In the lab, IrSb3 (Im-3) shows a longitudinal speed of sound of 4675 m/s (skutterudite, 298 K, ultrasonic), a transverse speed of sound of 2717 m/s (skutterudite, 298 K, ultrasonic) and a Debye temperature of 303 K (skutterudite). We ran BLYP on skutterudite IrSb3 and found that its longitudinal sound speed is 4.23 km s⁻¹, its transverse sound velocity is 2.52 km s⁻¹ and its θD is 275 K. As measured, Si (Fd-3m) has a longitudinal speed of sound of 8.43 km/s (approximate), a transverse speed of sound of 5.41 km/s and a Debye temperature of 645 K (cubic, single crystal). When Si-I is calculated with SCAN, the longitudinal sound speed is 9.13 km s⁻¹, the transverse sound velocity is 5.51 km s⁻¹ and the θD is 665 K.